With r2SCAN, we obtain for Re2GaAlSi2 (Pmma) a volume per atom of 13.5 A^3/atom.

Calculations on CsGeSe2 (C2/m, monoclinic) with r²SCAN+rVV10, without spin-orbit coupling, over all directions yield a me* of 0.72 m_e.

With r²SCAN+rVV10, we obtain for KHg2AlTe4 (I-42m, tetragonal) a calculated band gap of 0.00 eV.

With r2SCAN, we obtain for UZr3C4 (Cmmm) a heat of formation of -0.82 eV/atom.

Calculations on Ag4AuRu3(SO4)8 (C2/m, monoclinic) with r2SCAN yield a volume per atom of 13.1 A^3/atom.

Calculations on Mg4Ti3O10 (C2, monoclinic) with HSE06 (remark: without LO-TO splitting) yield a highest-frequency Γ mode without LO–TO splitting of 768 cm^-1.

With r2SCAN, we obtain for the (11-21) surface of CuZn2ScO4 (P-3m1, trigonal) a γ_surf of 1.29 J/m2.

Calculations on the (201) surface of Rb2GeCl4 (Pnma, orthorhombic) with r²SCAN+rVV10 yield a γ_surf of 0.23 J/m2.

Calculations on beta-K2SO4-type Tl2SeO4 with r2SCAN yield a heat of formation of -0.91 eV/atom. In experiments on it, the formation enthalpy is -635.8 kJ/mol (298.15 K, solubility measurements).

Calculations on Na2(BH4)Cl (I41/a, tetragonal) with r²SCAN+rVV10 yield a crystal density of 1.69 g/cm3, an energy above the convex hull of competing phases of -1 meV/atom and an E_coh of 3.23 eV/atom.

Calculations on Pd2Cd2Al (I4/mmm, tetragonal) with r2SCAN yield a heat of formation of -0.59 eV/atom.

With r2SCAN, we obtain for RuTaO4 (Cmmm, orthorhombic) a crystal density of 8.47 g/cm3, an E_coh of 6.38 eV/atom and a total DOS at the Fermi energy of 0.282 per eV per atom.

Calculations on the (010) surface of ordered InSb0.25As0.75 (Pmn21, orthorhombic) with r2SCAN yield a γ_surf of 0.44 J/m2.

Calculations on the (102) surface of ThRu2P2 (Pnma, orthorhombic) with r2SCAN yield a γ_surf of 1.80 J/m2.

With PBEsol, we obtain for NaSc27Sb6N24 (P31m, trigonal) a calculated band gap of 0.00 eV.

Calculations on SrZnPbAs2 (R-3m, rhombohedral) with rev-vdW-DF2 yield a magnetic moment per atom of 0.00 μB/atom.